Calculated properties

Compound; Case; Functional; Remark; Result
melt-quenched amorphous InGaZnO₄ (quench rate 270 K/ps); O atom (neighbours Ga at 1.80 Å (which has 4 O), Ga at 1.86 Å (4 O), In at 2.38 Å (6 O)), defect-free, quenched sample 1, 1 eV broadening, energy scale calibrated to ZnO's measured peak; r2SCAN with half a core hole; "not checked against measurements; a learned potential made the glass"; "O K-edge absorption cross section at the 1st of 3 peaks 1.48 Mb; oxygen K-edge photoabsorption cross section at peak 2 of 3 0.75 Mb; photoabsorption cross-section σ at the 3rd of 3 O K-edge peaks 0.55 Mb"
α-cristobalite SiO2(101) with 4.9 single silanols per nm²; gain peak (mostly the bend of OH bonded to Hf and Si) in the infrared difference spectrum (after less before, reacting groups only, field normal to the surface, 20 cm-1 line width) of the step O-HfCl3* + N2H4 → O-HfCl2(NHNH2)* + HCl (earlier: HfCl4 binds at O-H and loses Cl as HCl), 1.6 nm² cell; r2SCAN+rVV10; "such values missed their lab check in r2SCAN+rVV10; the product may have lower forms"; harmonic wavenumber 1061 cm-1